Computed values

| formula | symmetry | case | theory | remark | surface energy per unit area [J/m²] |
|---|---|---|---|---|---|
| Ni$_3$Pt$_2$Co$_2$ | I4/mmm, #139 | (101) surface, 7.8 Å thick layer | EAM (force field) | - | 2.29 |
| Hf2Pd3In | P-3m1 | (10-10) surface, 8.0 Å film | DFT-PBEsol | - | 1.68 |
| LaLuO$_3$ (lanthanum lutetium oxide) | P3m1, #156 | (11$\bar{2}$0) surface, 5.6 Å thick layer | DFT-PBEsol | - | 1.27 |
| Sr3InO | P63/mmc | (10-10) surface, 12.6 Å film | DFT-PBEsol | - | 0.63 |
| TaLaGe | P4/nmm, #129 | (100) surface, 10.1 Å thick layer | optB88-vdW | doubtful: it includes the strain energy of another functional's geometry | 1.66 |
| MoNbSi | P$\bar{6}$2m, #189 | (10$\bar{1}$0) surface, 17.9 Å thick layer | DFT (r2SCAN) | - | 2.83 |
| MgGa2 | I4/mmm | (110) surface, 10.7 Å film | PET-OMat-S (machine-learned potential) | - | 0.52 |
| AlPtCaSr | R3m, #160 | (11$\bar{2}$0) surface, 12.9 Å thick layer | DFT-PBEsol | - | 0.79 |
| CuAgCo | C2/m, #12 | (110) surface, 10.1 Å thick layer | vdW-DF2 | doubtful: it includes the strain energy of another functional's geometry | 0.90 |
| RhBaO$_6$I | P312, #149 | (11$\bar{2}$0) surface, 10.5 Å thick layer | DFT (r2SCAN) | - | 1.00 |
| SrSeO$_4$ (strontium selenate) | Cmcm, #63 | (100) surface, 11.2 Å thick layer | HSEsol | doubtful: it includes the strain energy of another functional's geometry | 0.28 |
| Au2Ag | Pnma | (100) surface, 11.6 Å film | WC | doubtful: it includes the strain energy of another functional's geometry | 1.24 |
| Ta2Mo5 | R-3m | (10-11) surface, 3.8 Å film | hybrid DFT (HSE06) | doubtful: it includes the strain energy of another functional's geometry | 3.31 |
| Mn$_3$Ba$_2$As$_2$O$_2$ | I4/mmm, #139 | (100) surface, 3.9 Å thick layer | r2SCAN+SOC | not the ground state; doubtful: it includes the strain energy of another functional's geometry | 0.73 |
| La2Pd2In | P4/mbm | (100) surface, 3.9 Å film | DFT-PBEsol | - | 1.20 |
| YO (yttrium monoxide) | R$\bar{3}$m, #166 | (11$\bar{2}$0) surface, 10.7 Å thick layer | DFT-PBEsol | - | 1.05 |
| ZrSbSe | Immm, #71 | (100) surface, 9.4 Å thick layer | DFT (LDA) | doubtful: it includes the strain energy of another functional's geometry | 1.26 |
| MoTa$_3$ | Pmma, #51 | (001) surface, 9.2 Å thick layer | SCAN+rVV10 | doubtful: it includes the strain energy of another functional's geometry | 2.80 |
| Pt$_2$KRbO$_4$ | Amm2, #38 | (010) surface, 7.1 Å thick layer | DFT-PBEsol | - | 0.18 |
| HfB (hafnium monoboride) | Cmcm, #63 | (001) surface, 6.4 Å thick layer | DFT (r2SCAN) | - | 2.82 |
| Mg4YPt5 | P4/mmm | (110) surface, 9.4 Å film | rev-vdW-DF2 | doubtful: it includes the strain energy of another functional's geometry | 1.23 |
| BaAg2InSe4 | I-42m | (100) surface, 10.8 Å film | HISS | doubtful: it includes the strain energy of another functional's geometry | 0.39 |
| Ir$_3$B$_2$ | Fdd2, #43 | (010) surface, 12.0 Å thick layer | r2SCAN+SOC | - | 2.77 |
| corundum-type vanadium sesquioxide | - | (11$\bar{2}$0) surface, 4.8 Å thick layer | r2SCAN+D3(BJ)-ATM | doubtful: it includes the strain energy of another functional's geometry | 1.68 |